Crystal & Symmetry & System & Theory & Result \\
\hline
lanthanum palladium gallium nitride (LaPdGaN) & P4/nmm & - & HSE & D(E) averaged from about 0.2 eV below to about 0.2 eV above E$_{F}$ 0.297 states/eV per atom \\
barium iridium antimonide (BaIr$_{2}$Sb$_{2}$) & I4/mmm & - & GGA-PBEsol & D(E) averaged from about 0.2 eV below to about 0.2 eV above E$_{F}$ 0.545 states/eV per atom; isotropic shear modulus μ (Hill approximation) 36.96 GPa; Hill-averaged Young's modulus 95.46 GPa; elastic stiffness constant C$_{11}$ 147.0 GPa; elastic stiffness constant C$_{12}$ 63.73 GPa; elastic stiffness constant C$_{13}$ 55.44 GPa \\
Nb$_{2}$CuCS$_{2}$ & P3m1 & under 10 GPa & HSE & D(E) averaged from about 0.2 eV below to about 0.2 eV above E$_{F}$ 0.182 states/eV per atom \\
intermetallic La$_{3}$Ga$_{2}$ & I4/mmm & +1.5% equibiaxial strain in (001) & SCAN+rVV10 & D(E) averaged from about 0.2 eV below to about 0.2 eV above E$_{F}$ 1.102 states/eV per atom; strain energy 1.942 meV atom⁻¹; direction-averaged in-plane stress σ$_{ip}$ (positive for tension) 0.593 GPa \\